Simulation summary

formula & space group & system & method & remark & result \\
\hline
InAlN2 & Pmc21 & holes & HSE06+SOC & - & absolute Seebeck coefficient S(T = 300 K) at doping level N = 1e+18 cm⁻³ 558 uV/K; absolute Seebeck coefficient S(T = 300 K) at doping level N = 1e+19 cm⁻³ 361 uV/K; absolute Seebeck coefficient S(T = 300 K) at doping level N = 1e+20 cm⁻³ 176 uV/K; absolute Seebeck coefficient S(T = 300 K) at doping level N = 1e+21 cm⁻³ 54 uV/K \\
O6Se2Te & No. 14 & hole carriers & HSE06+SOC & - & largest ratio of power factor to scattering time at 300 K 12 ×10¹⁰ W/(m K² s); largest ratio of power factor to scattering time at 600 K 28 ×10¹⁰ W/(m K² s); largest ratio of power factor to scattering time at 900 K 42 ×10¹⁰ W/(m K² s) \\
ZnSiTeO6 & P-31c & at 300 K & r2SCAN meta-GGA & - & κ_L along a 9.3 W/(m·K); κ_lat (b axis) 9.3 W/(m·K); κ_L along c 5.4 W/(m·K) \\
cubic GeTe & No. 225 & hole carriers & r²SCAN+SOC & The undoped crystal's own electrons and holes change the coefficient by 10 μV/K or more up to 10¹⁸ per cm³ at 300 K, up to 10¹⁹ at 600 K and up to 10²⁰ at 900 K, and the second set's often at heavier doping and lower temperature too. Those values hang on the gap, and on giving electrons and holes the same relaxation time. r2SCAN can close a real gap. HSE06 gives these bands a gap of 0.29 eV & absolute Seebeck coefficient S(T = 900 K) at doping level N = 1e+18 cm⁻³ 43 uV/K; absolute Seebeck coefficient S(T = 900 K) at doping level N = 1e+19 cm⁻³ 64 uV/K; absolute Seebeck coefficient S(T = 900 K) at doping level N = 1e+20 cm⁻³ 174 uV/K; absolute Seebeck coefficient S(T = 900 K) at doping level N = 1e+21 cm⁻³ 109 uV/K \\
C3Mg2 & No. 12 & electrons in the conduction band & r²SCAN+SOC & - & maximum power factor divided by relaxation time at 300 K with a Seebeck coefficient magnitude of at least 100 μV/K 7.6 ×10¹⁰ W/(m K² s) \\
NaVO2F2 & P21 & holes & HSE06+SOC & - & largest ratio of power factor to scattering time at 300 K 36 ×10¹⁰ W/(m K² s); largest ratio of power factor to scattering time at 600 K 50 ×10¹⁰ W/(m K² s); largest ratio of power factor to scattering time at 900 K 54 ×10¹⁰ W/(m K² s) \\
α-AlCaF5 & - & hole carriers & r²SCAN+SOC & The holes are so heavy that they may hop rather than move in bands, which the calculation assumes & absolute Seebeck coefficient S(T = 300 K) at doping level N = 1e+18 cm⁻³ 767 uV/K; absolute Seebeck coefficient S(T = 300 K) at doping level N = 1e+19 cm⁻³ 569 uV/K; absolute Seebeck coefficient S(T = 300 K) at doping level N = 1e+20 cm⁻³ 373 uV/K; absolute Seebeck coefficient S(T = 300 K) at doping level N = 1e+21 cm⁻³ 190 uV/K \\
dehydroxylated pyrophyllite (Al2Si4O11) & P-1 & - & r2SCAN meta-GGA & - & Fröhlich polaron binding energy E_p (hole) 649 meV; large-polaron binding energy for electrons 175 meV \\
Mg14NiCoO16 & Pmmm & at 600 K & r²SCAN+U & - & κ_lat 16 W/(m·K); lattice contribution to thermal conductivity in the isotopically pure limit 16 W/(m·K); lattice thermal conductivity at a grain size of 100 nm 8.9 W/(m·K); lattice thermal diffusivity (D_lat) 3.8 mm²/s; constant-volume volumetric heat capacity ρc_v 4.12 MJ/(m³ K); anharmonic phonon line width in % of frequency (heat-capacity-weighted average) 2.1 \\
Ag2Ga2STe3 & No. 5 & - & r²SCAN+rVV10 and r²SCAN & - & maximum effective transverse piezoelectric coefficient e_31,f 0.33 C/m2; maximum energy harvesting figure of merit 1.1 GPa \\
CdInPS & R3m & - & r2SCAN meta-GGA & - & Kurtz–Perry effective second-harmonic generation coefficient d_KP 30.2 pm/V; maximum SHG coefficient d for parallel pump and harmonic polarizations 41.7 pm/V; Miller's ratio 0.115 pm/V \\
Ca2HfS5Zn & No. 36 & calculated at 300 K & r2SCAN meta-GGA & - & κ_L along a 2.7 W/(m·K); κ_lat (b axis) 0.98 W/(m·K); κ_L along c 0.78 W/(m·K) \\
BaF4Fe & No. 36 & - & r²SCAN+U & - & max. phonon frequency 517 1/cm; highest LO phonon frequency at Γ 517 1/cm; ⟨ω_ph⟩ 215 1/cm; Debye temperature from the mean lattice vibrational frequency 413 K; widest phononic band gap 9 1/cm; ZPVE 40.1 meV per atom \\
Cs2O2 & No. 71 & - & r²SCAN+rVV10 and r²SCAN & - & position of the strongest infrared absorption band 192 1/cm; integrated intensity of the strongest infrared absorption band 276 km/mol; total infrared intensity 744 km/mol; maximum polar-mode LO frequency ω_LO 287 1/cm \\
La3O6Y & No. 148 & hole carriers & HSE06+SOC & The holes are so heavy that they may hop rather than move in bands, which the calculation assumes & largest ratio of power factor to scattering time at 300 K 9.0 ×10¹⁰ W/(m K² s); largest ratio of power factor to scattering time at 600 K 8.6 ×10¹⁰ W/(m K² s); largest ratio of power factor to scattering time at 900 K 8.6 ×10¹⁰ W/(m K² s) \\
BaO6Ta2 & No. 12 & calculated at 600 K & r2SCAN meta-GGA & - & median free path of the heat carriers 7.2 nm; median group speed of heat-conducting phonon modes 2.4 km/s; median lifetime of heat-carrying phonons 3.7 ps \\
NbO4Sb & No. 33 & calculated at 300 K & r2SCAN meta-GGA & - & third-order force as a percentage of the second-order force for classical thermal displacements 14; percent 4-phonon contribution to τ⁻¹ of heat-carrying phonons 14; Wigner coherence term as a percentage of total κ_L 29 \\
HfZr2C3 & P-3m1 & - & r2SCAN meta-GGA & - & energy of the highest-frequency phonon mode 85 meV \\
ORb6Te2 & No. 164 & - & r²SCAN+rVV10 & - & one-dimensional r.m.s. amplitude of vibration of rubidium atoms at 298 K 0.167 Å; one-dimensional r.m.s. amplitude of vibration of oxygen atoms at 298 K 0.145 Å; one-dimensional r.m.s. amplitude of vibration of tellurium atoms at 298 K 0.140 Å \\
zinkosite (O4SZn) & - & hole carriers & r²SCAN+SOC & - & absolute Seebeck coefficient S(T = 300 K) at doping level N = 1e+18 cm⁻³ 706 uV/K; absolute Seebeck coefficient S(T = 300 K) at doping level N = 1e+19 cm⁻³ 507 uV/K; absolute Seebeck coefficient S(T = 300 K) at doping level N = 1e+20 cm⁻³ 310 uV/K; absolute Seebeck coefficient S(T = 300 K) at doping level N = 1e+21 cm⁻³ 126 uV/K \\
B2CaGeO6 & No. 148 & hole carriers & HSE06+SOC & - & absolute Seebeck coefficient S(T = 600 K) at doping level N = 1e+18 cm⁻³ 867 uV/K; absolute Seebeck coefficient S(T = 600 K) at doping level N = 1e+19 cm⁻³ 669 uV/K; absolute Seebeck coefficient S(T = 600 K) at doping level N = 1e+20 cm⁻³ 471 uV/K; absolute Seebeck coefficient S(T = 600 K) at doping level N = 1e+21 cm⁻³ 274 uV/K \\
As4GeSiZn2 & No. 82 & - & r2SCAN meta-GGA & - & elastic constant C16 0.5 GPa \\
Al5CuSe8 & No. 5 & calculated at 300 K & r2SCAN meta-GGA & - & median free path of the heat carriers 130 nm; median group speed of heat-conducting phonon modes 2.5 km/s; median lifetime of heat-carrying phonons 47 ps \\
CuDy3Se7Sn & No. 173 & - & r2SCAN meta-GGA & - & one-dimensional r.m.s. amplitude of vibration of dysprosium atoms at 298 K 0.111 Å; one-dimensional r.m.s. amplitude of vibration of copper atoms at 298 K 0.145 Å; one-dimensional r.m.s. amplitude of vibration of tin atoms at 298 K 0.099 Å; one-dimensional r.m.s. amplitude of vibration of selenium atoms at 298 K 0.104 Å \\